First-principles data

compound & space group & system & theory & remark & calculated Eg [eV] \\
\hline
tetragonal Ir5Ni & P4/mmm & -1% biaxial strain in the (110) plane & GGA-PBEsol & - & 0.00 \\
orthorhombic Nb3Pd & Cmmm & - & GGA-PBEsol & - & 0.00 \\
rhombohedral CrB3 & R-3m & on the lattice of WB3 & r²SCAN & - & 0.00 \\
orthorhombic SrS3 (strontium trisulfide) & Aea2 & - & HSE & - & 2.13 \\
monoclinic YCuS2 & P2/m & - & HISS & - & 2.55 \\
trigonal V4IBr7 & P3m1 & - & r2SCAN+D3(BJ) & not the ground state & 2.10 \\
tetragonal Cd3SnS4 & I-42m & - & GGA-PBEsol & - & 1.26 \\
hexagonal TaRuCo & P6_3/mmc & -1.5% uniaxial strain along [0001] & HSE & - & 0.00 \\